First-principles data

## near-interface N vacancy in Si4O5N2/Si(001), 1.0 Å into the amorphous Si4O5N2 from interface 2, at a site bonded to 3 Si
HISS results
remark: one site in one model; shallow levels aren't counted; the defect moves or rebonds away from this site
stable charge with the Fermi level at the VBM of Si: 1 e
stable charge with the Fermi level at the CBM of Si: 0.00 e

## a regular Si-Si bond with added F near the interface of SiO2 on Si(001), 0.2 Å into the amorphous SiO2 from interface 2
HSE06 results
remark: one site in one model; shallow levels aren't counted; the passivant doesn't stay bonded at the defect
stable charge with the Fermi level at the VBM of Si: 1 e
stable charge with the Fermi level at the CBM of Si: -1 e

## N vacancy with added 2 H near the interface of Si3N4 on Si(001), 0.1 Å into the Si from interface 1
HISS results
remark: one site in one model; shallow levels aren't counted
stable charge with the Fermi level at the VBM of Si: 1 e
stable charge with the Fermi level at the CBM of Si: 0.00 e

## H interstitial close to the Si(001)/HfO2 interface, 7.9 Å into the Si from interface 2, the lower (001) face of Si against HfO2, bonded to 2 Si at charge +1, bonded to 1 Si at charge -1
r2SCAN results
remark: one site in one model; shallow levels aren't counted; its depth differs with its charge
stable charge with the Fermi level at the VBM of Si: 1 e
stable charge with the Fermi level at the CBM of Si: -1 e

## interstitial H near the interface of HfO2/SiO2 on Si(001), 1.6 Å into the amorphous SiO2 from interface 1, the upper (001) face of Si against SiO2, bonded to 1 Si at charge +1, bonded to 1 Si at charge -1
r2SCAN results
remark: one site in one model; shallow levels aren't counted; probably a metastable form
stable charge with the Fermi level at the VBM of Si: 1 e
stable charge with the Fermi level at the CBM of Si: -1 e

## interstitial H near the interface of Hf0.5Zr0.5O2/SiO2 on Si(001), 2.8 Å into the amorphous SiO2 from interface 3, the second interface of SiO2 with Hf0.5Zr0.5O2, bonded to 1 O at charge +1, bonded to 1 Si at charge -1
HSE06 results
remark: one site in one model; shallow levels aren't counted; includes a wider rearrangement of the stack
stable charge with the Fermi level at the VBM of Si: 1 e
stable charge with the Fermi level at the CBM of Si: -1 e

## H interstitial close to the Si(001)/Al2O3 interface, 6.4 Å into the amorphous Al2O3 from interface 2, the lower (001) face of Si against Al2O3, bonded to 1 O at charge +1, bonded to 2 Al at charge -1
HSE06 results
remark: one site in one model; shallow levels aren't counted
stable charge with the Fermi level at the VBM of Si: 1 e
stable charge with the Fermi level at the CBM of Si: -1 e